{"compound": "cubic Mn-Ni-Sn compound MnNiSn", "space_group": "F-43m, #216", "method": "BLYP", "average DOS within approximately ±0.4 eV of the Fermi level [states/eV per atom]": 0.568, "spin polarization near E_F [%]": 14.24, "maximum local spin moment [μB]": 3.155}
{"compound": "orthorhombic In-Al compound In5Al", "space_group": "Fmmm, #69", "system": "Al_In^{0} (10-fold site), calculated in a cell of 24 atoms", "method": "r²SCAN", "average DOS within approximately ±0.4 eV of the Fermi level [states/eV per atom]": 0.432}
{"compound": "tetragonal Co-Pt-Sn compound CoPt6Sn", "space_group": "P4/mmm, #123", "system": "Pt_Co^{0}, calculated in a cell of 32 atoms", "method": "r²SCAN", "average DOS within approximately ±0.4 eV of the Fermi level [states/eV per atom]": 0.810, "spin polarization near E_F [%]": -0.16, "maximum local spin moment [μB]": 2.412}
{"compound": "cubic NiZnAs (nickel zinc arsenide)", "space_group": "F-43m, #216", "system": "Co_Ni, 1-in-8 replacement", "method": "TM", "remark": "doubtful: the cell isn't fully relaxed", "average DOS within approximately ±0.4 eV of the Fermi level [states/eV per atom]": 0.476}
{"compound": "B20 NiSi", "system": "Co_Ni, dopant: Co, 25%", "method": "r²SCAN", "average DOS within approximately ±0.4 eV of the Fermi level [states/eV per atom]": 0.280}
{"compound": "trigonal Mo3VS3Se5", "space_group": "P3m1, #156", "system": "Fe_Mo (site 1 of 3), 1-in-9 replacement", "method": "r²SCAN", "average DOS within approximately ±0.4 eV of the Fermi level [states/eV per atom]": 0.294, "spin polarization near E_F [%]": 23.77, "net magnetic moment of the simulation cell (spin only) [μB]": 4.771, "maximum local spin moment [μB]": 2.022}
{"compound": "rhombohedral Ca-Mg-Ga compound Ca2Mg3Ga", "space_group": "R-3m, #166", "system": "Sn_Ga, 1-in-4 replacement", "method": "optB86b-vdW", "average DOS within approximately ±0.4 eV of the Fermi level [states/eV per atom]": 0.620}
{"compound": "rock-salt NbC", "space_group": "Fm-3m, #225", "system": "Ce_Nb, 1-in-16 replacement", "method": "GGA-PBEsol", "average DOS within approximately ±0.4 eV of the Fermi level [states/eV per atom]": 0.368}
{"compound": "monoclinic Au-Ag-Zn compound Au2Ag5Zn4", "space_group": "C2/m, #12", "method": "HSE", "average DOS within approximately ±0.4 eV of the Fermi level [states/eV per atom]": 0.201}
{"compound": "orthorhombic ordered Si0.5Ge0.25Sn0.25", "space_group": "Imm2, #44", "method": "vdW-DF2", "average DOS within approximately ±0.4 eV of the Fermi level [states/eV per atom]": 0.056}
{"compound": "tetragonal Ta-Pd-Ni compound Ta2Pd9Ni", "space_group": "P4/mmm, #123", "system": "Ni_Ta^{0}, calculated in a cell of 48 atoms", "method": "optPBE-vdW", "average DOS within approximately ±0.4 eV of the Fermi level [states/eV per atom]": 0.821, "spin polarization near E_F [%]": -23.89, "net magnetic moment of the simulation cell (spin only) [μB]": 3.744, "maximum local spin moment [μB]": 0.785}
{"compound": "tetragonal BaCaCuBiO5", "space_group": "P4mm, #99", "system": "N_O (4-fold site), 1-in-20 replacement", "method": "r²SCAN", "average DOS within approximately ±0.4 eV of the Fermi level [states/eV per atom]": 0.152, "spin polarization near E_F [%]": -12.73}